DFT results

When the (0001) Pd<sub>3</sub>Zn<sub>2</sub>Al<sub>2</sub> surface (space group R-3m, no. 166) (20.4 Å slab) is calculated with r2SCAN+rVV10, the electron work function is 4.42 eV.

When a neutral H interstitial in LiCaN (space group P4<sub>2</sub>/mmc, no. 131) (24 atoms/cell) is calculated with r²SCAN, the theoretical max. energy gap near E<sub>F</sub> is 1.369 eV and the theoretical electronic gap between occupied and empty levels is 0.000 eV.

We ran vdW-DF on the (110) Sc<sub>4</sub>ZrRh<sub>5</sub> surface (space group P4/mmm, no. 123) (9.0 Å slab) and found that its electron work function is 3.49 eV.

We ran r²SCAN on Ba<sub>3</sub>Au<sub>3</sub>In<sub>6</sub>Si<sub>2</sub>Ge (space group Fmm2, no. 42) and found that its volumetric mass density is 7.910 g/cc, its average nearest-neighbor distance is 2.828 angstrom, its cell parameter a is 6.622 angstrom, its b-axis lattice constant is 19.86 angstrom, its cell length c is 11.62 angstrom and its average Ge nearest-neighbor distance is 2.569 angstrom.

When a neutral missing vanadium atom (next to 2 Al and 6 V) in V<sub>7</sub>Al (space group Cmmm, no. 65) (32 atoms/cell) is calculated with GGA-PBEsol, the density of states within about 0.4 eV of the Fermi energy is 1.259 states/eV per atom.

We ran r²SCAN on the point defect V_Ru^{0} in Cs2RuCl2Br4 (space group I4/mmm) (36-atom supercell, referenced to the pure elements) (remark: doubtful: it includes the strain energy of another functional's geometry) and found that its defect formation enthalpy ΔH<sub>f</sub> is 4.90 eV.

When a (11-20)-oriented film of NiAuSnSb (around 10 Å in thickness, indices relative to the ordered structure's axes, outermost Sn exchanged for Pb) is calculated with HSE06, the theoretical band gap is 0.00 eV.

We ran r2SCAN+SOC on Ge replacing Cu in Cu<sub>2</sub>Al<sub>3</sub> (space group P-3m1, no. 164) (on 1 of 12 sublattice sites) and found that its density of states within about 0.4 eV of the Fermi energy is 0.251 states/eV per atom.

When the (001) CaCo<sub>4</sub>In<sub>6</sub> surface (space group I-42m, no. 121) (4.8 Å slab) is calculated with GGA-PBEsol, the electron work function is 4.16 eV.

When Rb<sub>2</sub>VCl<sub>4</sub>Br<sub>2</sub> (space group I4/mmm, no. 139) is calculated with r²SCAN, the density of states within about 0.2 eV of the Fermi energy is 0.523 states/eV per atom, the spin polarisation in the vicinity of the Fermi level is 100 % and the maximum spin magnetic moment on a single atom is 1.077 Bohr magnetons.

We ran GGA-PBEsol on SrCuIn<sub>3</sub> (space group I4mm, no. 107) and found that its cell parameter a is 4.518 angstrom and its cell length c is 11.84 angstrom.

We ran MS-B86bl on Au<sub>5</sub>Zn<sub>4</sub>Al (space group P4/mmm, no. 123) (remark: doubtful) and found that its density of states within about 0.4 eV of the Fermi energy is 0.220 states/eV per atom.